orthorhombic Zr<sub>2</sub>InN (Cmcm), (0 0 1) slab, 9.2 Å thick layer
functional: hybrid DFT (HSE06)
work function: 3.45 eV

orthorhombic TiV<sub>2</sub>WN<sub>2</sub> (Imm2), (1 0 0) slab, 3.9 Å thick layer
functional: hybrid DFT (HSE06)
work function: 3.42 eV

ZrNi2Si2 (I4/mmm), (100) surface, 7.5 Å film
functional: r2SCAN+rVV10
work function: 4.69 eV

trigonal Ir<sub>7</sub>Rh<sub>2</sub> (P-31m), (11-20) slab, 9.4 Å thick layer
functional: r2SCAN+D3(BJ)+SOC
work function: 5.26 eV

KZrTe<sub>2</sub>, (11-20) thin film, ~8 Å thick, indexed on the ordered crystal's axes, outermost K replaced by Rb
functional: DFT-PBEsol
work function: 3.24 eV

tetragonal V<sub>4</sub>Pt<sub>5</sub>Au (P4/mmm), (1 1 0) slab, 7.6 Å thick layer
functional: WC
work function: 4.66 eV

Sc5HfZn6 (Cmmm), (010) surface, 7.0 Å film
functional: DFT-PBEsol
work function: 3.94 eV

orthorhombic Sr<sub>3</sub>PdP<sub>4</sub> (Immm), (0 1 0) slab, 13.6 Å thick layer
functional: DFT-PBEsol
work function: 3.38 eV

tetragonal MgSc<sub>5</sub>Ir<sub>4</sub> (P4/mmm), (1 0 1) slab, 12.3 Å thick layer
functional: DFT (LDA)
work function: 3.27 eV

tetragonal SrAuZn<sub>3</sub> (I4mm), (1 0 0) slab, 6.4 Å thick layer
functional: hybrid DFT (HSE06)
work function: 3.26 eV

hexagonal HfAuZn<sub>4</sub> (P6/mmm), (11-20) slab, 4.3 Å thick layer
functional: HISS
work function: 4.22 eV

tetragonal LaRhPdSbAs (P4/nmm), (1 0 0) slab, 17.9 Å thick layer
functional: hybrid DFT (HSE06)
work function: 4.21 eV